DFT results

Within BEEF-vdW, Sc2RuNi (space group P4/mmm, no. 123) (remark: doubtful) is found to have a density of states within about 0.2 eV of the Fermi energy of 0.437 states/eV per atom and an avg. Fermi velocity vF of 3.724 10⁵ m/s.